amorphous InGaZnO_x (In/Ga/Zn molar ratio 3/2/1), In atom (bonded to 5 O; 3.11 Å from the defect) at interstitial H (charge -1; as a hydroxyl; nearest metals Ga at 2.5 Å, In at 2.6 Å, Zn at 2.6 Å, Zn at 3.0 Å and In at 3.1 Å) by LAK on r2SCAN geometries (remark: such values missed their lab check, which had only other elements; a learned potential made the glass; it may ionize in a larger cell; metals trap two of the electrons, and in HSE06 such forms are almost never as stable as charge +1; includes a lasting rearrangement of the glass) → C_Q (e²qQ/h) of ¹¹⁵In -172 MHz
TaC (space group Fm-3m), interstitial Ar, most stable site, Ar takes a site of C and pushes that atom out, Ar next to 6 C and 6 Ta, host C displaced off the lattice sites by DFT (r2SCAN) → shortest Ar-C interatomic distance 2.38 Å, shortest Ar-Ta interatomic distance 2.45 Å, off-centre distance of argon from the closest ideal carbon site (vacated) 0.24 Å
Cu2O (red copper oxide) (space group Pn-3m, #224), Cl substituting for O adjacent to Cl substituting for O, energetically preferred configuration in each charge state by hybrid DFT (HSE06) (remark: the supercell may bias an open shell's anisotropy; not checked against measurements) → lowest (most negative or least positive) strain derivative of the formation energy among defect orientations, (001) biaxial tension, charge state +1, Fermi level at the valence band maximum -35 meV/%, upper bound over defect orientations of the formation energy change per unit tensile biaxial strain in the (001) plane, charge +1, Fermi level at VBM -32 meV/%, strain derivative of the defect formation energy for uniaxial stress along [110] (tensile strain positive), charge state +1, E_F at the VBM, minimum over defect orientations -63 meV/%, strain coefficient of the formation energy (tension positive) for uniaxial loading along [110] with free lateral relaxation, most positive over orientations, charge +1, Fermi level at E_V 41 meV/%
BN (boron nitride) (space group F-43m, #216), missing N atom adjacent to Mg substituting for B, net charge -2 e by DFT (r2SCAN) (remark: the ground state's spin is unsure) → mean QTAIM charge q(B) of 4 atoms 2.7 Å from the centre of the defect 2.20 e, QTAIM charge of a single N atom 3.0 Å away from the defect centre -2.23 e
α-cristobalite SiO2(101) with 4.9 single silanols per nm², band of the antisymmetric deformation of CH3 bonded to Si (6 modes per cell) at the reacting site after the step O-H* + SiMe3(NMe2) → O-SiMe3* + HNMe2, 1.6 nm² cell by DFT (PBEsol) (remark: not checked against measurements; the product may have lower forms) → infrared intensity I_⊥ (per cell, field perpendicular to the surface plane) 10 km/mol
α-aluminum(III) oxide (space group R-3c, #167), Ge substituting for Al adjacent to Ca substituting for Al, q = +2, S = 1, approximate C1 symmetry by DD-PBE0 on HSE06 geometries → spin population summed over all Al atoms -0.04 electrons, spin population summed over all Ca atoms 0.03 electrons, spin population summed over all Ge atoms 0.00 electrons, spin population summed over all O atoms 2.01 electrons
one Ga atom on free-standing monolayer 1H-MoS2 with O substituting both S atoms of one column by RPBE on r2SCAN+rVV10 geometries (remark: the same calculation in r2SCAN+rVV10 missed its lab check) → −ΔE_ads at the most stable site, relative to the free atom 1.06 eV, saddle-point energy for permeation relative to the free atom 4.00 eV, energy at the most stable site relative to an adatom on the pristine sheet -0.30 eV, energy at the top of the pass-through path measured from the adatom state on the pristine monolayer 4.75 eV
monoclinic zirconium(IV) oxide, Sr substituting for Zr adjacent to N substituting for O, charge +3, on the O site with 3 Zr at 2.05 to 2.16 Å, atom: N with 2 O at 1.27 to 1.29 Å, 2 Zr at 2.35 to 2.85 Å and 1 Sr at 2.72 Å, part of the defect by DFT (r2SCAN) → QTAIM atomic charge of N in the ground state 0.53 e
germanium-I, C-vacancy complex, q=-2, S=1, approx. Cs, expt. lattice by r2SCAN on HSE06 geometries → spin population summed over all C atoms 0.58 electrons, spin population summed over all Ge atoms 1.42 electrons
clean RuO2(110), ordered monolayer of the amine C6H7N (R-NH2 → RNH2*, R = phenyl), molecules packed at 2.55 per nm², 1 to a cell by r2SCAN+rVV10 on rev-vdW-DF2 geometries (remark: not checked against measurements; r2SCAN+rVV10's magnetism here may be an artefact) → work function of the unfunctionalized surface 5.61 eV
amorphous InGaZnO_x (In/Ga/Zn molar ratio 1/1/2), O atom (bonded to 4 Zn; 3.62 Å from the defect) at an O vacancy (charge 0; the missing O was bonded to 1 In, 1 Ga and 2 Zn; nearest metals Ga at 1.6 Å, In at 1.6 Å, Zn at 2.7 Å, Zn at 2.9 Å and Ga at 3.1 Å) by LAK on r2SCAN geometries (remark: such values missed their lab check; a learned potential made the glass) → ¹⁷O quadrupole coupling constant (C_Q) 3.02 MHz
β-Ga2O3 (space group C2/m), Ca on Ga's site next to Sn on Ga's site, in its lowest form at each charge by HSEsol (remark: the supercell may bias an open shell's anisotropy; not checked against measurements) → sensitivity of the defect formation energy to biaxial tensile strain in the (001) plane, charge state +1, electron chemical potential at the VBM -282 meV/%, strain derivative of the defect formation energy under uniaxial tension along [100], charge state +1, Fermi level at the VBM -40 meV/%
rutile SnO2(110), hydroxylated with 4.7 terminal OH/nm² and 4.7 bridging OH/nm², reaction O-Sn(NMe2)3* + O3 → O-Sn(NMe2)2(NMeCH2-OOOH)* (oxidant's insertion; following O-H* + Sn(NMe2)4 → O-Sn(NMe2)3* + HNMe2; the grafted Sn is bonded to one O and one OH of the surface), 1.29 nm² simulation cell by r2SCAN+rVV10 (remark: sensitive to the slab's thickness; the starting surface has a lower form) → length of the newly formed C-O bond in the product 1.48 Å, length of the newly formed H-O bond in the product 1.00 Å
HfZrO4 (space group P21), Li on Zr's site, an ordered alloy, with the pure elements as reservoirs by rev-vdW-DF2 with HSE06 band edges (remark: not checked against measurements) → formation energy (E_F = E_g/2) 6.03 eV, lowest-formation-energy charge state at midgap -3 e
the reactant complex of the gas-phase ligand exchange TaH2I3 + BH3 → TaH3I2 + BH2I, singlet by r2SCAN-D4//ωB97X-D3(BJ) (remark: not checked against measurements) → ΔH(298 K) relative to separated reactants -182.6 kJ/mol
4H-carborundum, C self-interstitial adjacent to vanadium substituting for Si, 4H polytype, charge +2, spin 1/2, on the quasi-cubic site of Si, about Cs symmetry, nucleus: V with 5 C at 1.78 to 2.13 Å and 3 Si at 2.47 to 2.56 Å, part of the defect and with the most spin by hybrid DFT (HSE06) → Voronoi spin population of the atom 0.428 electrons, integrated s spin density inside the atomic PAW sphere 0.001 electrons, spin-up minus spin-down p occupation in the atom's PAW sphere 0.004 electrons, d-projected spin magnetization within the atom's PAW sphere 0.432 electrons
3C-gallium monophosphide, missing P atom adjacent to Si substituting for Ga, charge +1, spin 1/2, about Cs symmetry, nucleus: P with 4 Ga at 2.35 to 2.38 Å, 5.89 Å from the atom with the most spin, mean of 2 alike by PBEsol on HSE06 geometries (remark: this charge is never the stable one; the isotropic part lacks core polarization; in a test radical the isotropic part was over 25% off the all-electron value) → isotropic ³¹P hyperfine coupling constant 76.4 MHz, axial hyperfine parameter b of phosphorus-31 (with A∥ = a + 2b) 13.6 MHz
diamond cubic elemental silicon (space group Fd-3m, #227), As substitutional adjacent to an As substitutional, net magnetization 1 μB (q = +1), 0 μB (q = 0) by HISS (remark: it has rearranged away from the named sites; the pair isn't bound at some charges) → generalised configuration coordinate offset ΔQ between the +1 and 0 charge states 7.69 amu^½ Å, peak atomic displacement for the +1/0 charge-state pair 0.84 Å
layered hexagonal AlN co-doped with 4.17 cat% B and 4.17 cat% La, held flat, fully relaxed, single Al44B2La2N48 SQS by r2SCAN+rVV10 → ECN(N) 4.0, average bond length l_av of N 1.901 Å
o-hafnium(IV) oxide (space group Pca2_1, #29), H at an interstitial site adjacent to a missing Hf atom, charge -1, C1 symmetry, local vibrational mode: the 2nd highest of 3, a bend or wag of H across its bond to O by DFT (r2SCAN) → fraction of the mode's kinetic energy localized on the defect's H atom 0.92, mode kinetic energy fraction on O at 0.98 Å from the defect's H 0.07
MgZnO2 (space group Pmc21), B on Zn's site, an ordered alloy by DD-RSH-CAM (remark: this method missed its lab check) → maximum stable charge state, q_max 1 e, lowest stable charge state 0.00 e
Cl interstitial in low-density amorphous InGaZnO4 (5.24 g/cm³), average over sites by DFT (r2SCAN) (remark: a learned potential made the glass; not checked against measurements; a lower hop is often missed; one hop doesn't show how mobile it is) → lowest energy barrier for one Cl jump between sites at charge state -1 0.64 eV
hydroxyl-terminated bixbyite In2O3(111) with 3.4 bridging OH groups per square nanometer, O atom (in C2F3O2; bonded to C, and to In of the surface; one of 2 alike) of the adsorbed product of the step OH* + CF3COOH → O2CCF3* + H2O, adsorbed at an areal density of 0.56/nm² by PBEsol ΔSCF on r2SCAN+rVV10 geometries (remark: its lab check passed, but had no case like this; the product may have lower forms) → O 1s core ionization energy (relative to the vacuum level of the surface with no adsorbate, calibrated using one experimental peak) 536.67 eV, O 1s chemical shift referenced to the substrate's own O 1s line 2.62 eV
fluorinated ZnO(10-10) in the wurtzite structure, 11.9×10¹⁴ F/cm², ligand transfer F* + Sn(CH3)4 → CH3* + SnF(CH3)3, which hands CH3 to a top Zn atom (originally bonded to 4 F and 1 O), in-plane supercell area: 1.34 nm2 by rev-vdW-DF2//r2SCAN+rVV10 (remark: not checked against measurements; the surface is metastable, as it has a lower form) → energy of the deepest minimum found relative to the separated reactants -0.63 eV, reaction energy from the deepest bound state found to the separated products 1.02 eV
product complex of the gas-phase reaction Al(CH3CH(CH3)O)(CH3)2 + Si(NH2)(OSiH3)3 → Al(CH3CH(CH3)O)(CH3)(NH2) + Si(CH3)(OSiH3)3, singlet; second reactant: a molecular model of an amino group on oxide; surface modeled: silicon oxynitride by PBE0-D3(BJ)//ωB97X-D3(BJ) (remark: not checked against measurements) → ΔH(298 K) relative to separated reactants -128.0 kJ/mol
excess Ge atom in non-crystalline AlN, ground-state site in each structural model, averaged over models by r2SCAN+rVV10 on r2SCAN geometries (remark: not checked against measurements; a learned potential made the glass) → trap level E_t − E_v (2+/0) 1.30 eV
Ta2C (ditantalum carbide) (space group P-3m1, #164), Ir solute, rich limits from the elemental reference phases or the onset of spontaneous vacancy formation, neglecting secondary compound phases by DFT (r2SCAN) (remark: this method missed its lab check; this route is in doubt) → equilibrium activation energy Q for diffusion via Ta vacancies in the Ta-rich limit, measured from its lowest-energy site 7.65 eV, equilibrium activation energy for diffusion by the Ta vacancy mechanism, relative to its most stable site (C-rich limit) 6.56 eV
product complex of the gas-phase protolysis Ru(dmpd)2 + N2H4 → Ru(NH2NH)(dmpd) + Hdmpd, singlet; Hdmpd: 2,4-dimethyl-1,3-pentadiene, dmpd: 2,4-dimethylpentadienyl by ωB97X-D3(BJ) → entropy relative to the separated reactants at 298 K and 1 bar -165.6 J/(mol K), Σq_Hirshfeld (atoms of reactant 1) 0.20 e
N impurity replacing O at the 180° DW on (010) in the polar o-phase (Pca2_1) of HfO2, with the tetragonal pattern kept and the polar layers in register, at -2% biaxial strain across the polar axis, charge -1, defect at (0.25, 0.75, 0.25) of the non-polar parent's cell, 3-fold O site, one defect per 52 Å² of wall, wall moving with oxygen staying in its cation tetrahedron by r2SCAN+rVV10 (remark: not checked against measurements; the wall slides freely from some places; uncorrected for its images' field, which can attract the wall) → ΔE_barrier for the DW to pass the defect, overall, easier direction 0.517 eV, maximum cumulative energy rise as the domain wall passes the defect, harder direction 0.518 eV
1L-MoS2 after S → F exchange of 1.4 S per nm², in-plane supercell area: 1.40 nm2 by HSE06//r2SCAN+rVV10 → vacuum level shift relative to the unmodified surface, referenced to the electrostatic potential deep in the slab 0.04 eV
elementary step AlH2(N(CH3)2)* → AlH(N(CH3)2)* + H* over the Al-terminated NiAl(100) slab by optB88-vdW//rev-vdW-DF2 (remark: the same calculation in rev-vdW-DF2 missed its lab check) → E_a from the adsorbed reactant 0.40 eV, transition-state energy referenced to the vapour-phase reactant -2.67 eV
amorphous SiO2 with a monoclinic HfO2(001) overlayer, O atom (bonded to 2 Hf at 1.92 to 1.95 Å with an angle of 131°; 5.0 Å from the defect's centre; 0.2 Å into the monoclinic HfO2 from the interface) at interstitial H (charge -1; 1.5 Å into the amorphous SiO2 from the interface) in a stack by r2SCAN ΔSCF on HSE06 geometries (remark: atoms' shifts narrowly missed their lab check; one small model of the interface; atoms move off their sites) → O 1s CLS vs. the average BE in the defect-free m-HfO2 interior -1.41 eV